Crystal  Functional  Result
junction between In₀.₂₅Al₀.₆₂₅Ga₀.₁₂₅N and GaN, pseudomorphic on GaN(101̄0)  HSE06 with spin–orbit coupling  calculated band gap Eg of In₀.₂₅Al₀.₆₂₅Ga₀.₁₂₅N 3.35 eV; calculated band gap Eg of GaN 3.22 eV
junction between AlGaN (75% Al) and InAlN (25% In), pseudomorphic on In₀.₂₅Al₀.₇₅N(101̄0)  HSE06 with spin–orbit coupling  calculated band gap Eg of Al₀.₇₅Ga₀.₂₅N 4.49 eV
GaN/In0.375Al0.625N on ZnO(0001)  HSE06 with spin–orbit coupling  calculated band gap Eg of GaN 3.04 eV
Al0.875Ga0.125P0.125Sb0.875/In0.6875Al0.3125P0.5Sb0.5 on InAs(001)  HSE06 with spin–orbit coupling  calculated band gap Eg of Al₀.₈₇₅Ga₀.₁₂₅P₀.₁₂₅Sb₀.₈₇₅ 1.38 eV
junction between SrZr₀.₇₅Sn₀.₂₅O₃ and LaLuO₃, pseudomorphic on LaLuO₃(001)  a dielectric-dependent hybrid with spin–orbit coupling  calculated band gap Eg of SrZr₀.₇₅Sn₀.₂₅O₃ 6.01 eV; calculated band gap Eg of LaLuO₃ 6.56 eV
LaGa0.5Sc0.5O3/YLuO3 on BaTiO3(001)  a dielectric-dependent hybrid with spin–orbit coupling  calculated band gap Eg of LaGa₀.₅Sc₀.₅O₃ 6.51 eV; calculated band gap Eg of YLuO₃ 6.35 eV